First-principles data

We ran PBEsol + defect scattering theory on the Ir vacancy in Al₃Ir in P6₃/mmc, #194 (remark: not checked against measurements; the lattice has imaginary phonons in one or more functionals) and found that its residual resistivity in the dilute limit (averaged over directions) is 31.9 μΩ cm per at.%.

We ran RPBE + defect scattering theory on Cl at an interstitial site in Al₃Zr in Pm-3m, #221 (remark: not checked against measurements) and found that its residual resistivity in the dilute limit is 15.7 μΩ cm per at.%.

When Ti on Rh's site in RhAl in Pm-3m is calculated with RPBE + defect scattering theory (remark: not checked against measurements; it's magnetic in only some functionals), the residual resistivity in the dilute limit is 26.9 μΩ cm per at.%.

We ran PBEsol + defect scattering theory on substitutional Mo on the Ni site in NiAl in Pm-3m, #221 (remark: not checked against measurements) and found that its residual resistivity in the dilute limit is 13.0 μΩ cm per at.%.

When nitrogen displaced off-center from the silicon lattice site in W₅Si₃ in I4/mcm, #140 (Si 4a site) is calculated with LAK + defect scattering theory (remark: not checked against measurements; spin-orbit coupling would change it), the residual resistivity in the dilute limit (averaged over directions) is 53.1 μΩ cm per at.%.

When a substitutional Zn atom in Cu in Fm-3m, #225 is calculated with LAK + defect scattering theory, the residual resistivity in the dilute limit is 0.279 μΩ cm per at.%.

When Al on the Pt site in PtAl in P2₁3, #198 is calculated with PBEsol + defect scattering theory (remark: not checked against measurements; only the initial slope, as a whole at.% may add far less; may not be converged with the cell's size), the residual resistivity in the dilute limit is 52.4 μΩ cm per at.%.

We ran PBEsol + defect scattering theory on Re at an interstitial site in CoSi₂ in Fm-3m, #225 (remark: not checked against measurements) and found that its residual resistivity in the dilute limit is 16.4 μΩ cm per at.%.